[HSE06] MgCr2Ge4O12 (space group C2): computed bandgap = 4.4 eV
[r²SCAN] La4CAs (space group C2/c): J_s = 0.053 T, spin polarization at the Fermi level = 5 %
[r²SCAN+rVV10] C6H4CsNO3 (space group P2_1/c): incompressibility = 20 GPa
[r²SCAN+rVV10] Na2LiCaCl5 (space group Cmc2_1): size of the Ca NMR quadrupolar coupling C_Q = 0.682 MHz, highest Ca NQR frequency = 0.134 MHz
[r²SCAN] CsCaScF6 (space group Imma): formation energy from the elements = -4.0 eV per atom
[r²SCAN] SrIr2Zn2B (space group P4/mmm): product of resistivity and electron mean free path along the least favourable axis = 21.7 ×10⁻¹⁶ Ω m²
[HSE06] YbZn2Sb2 (space group P-3m1): computed bandgap = 0.0 eV
[r²SCAN] YNiCuSn2 (space group I-4m2): product of resistivity and electron mean free path along the least favourable axis = 16.8 ×10⁻¹⁶ Ω m²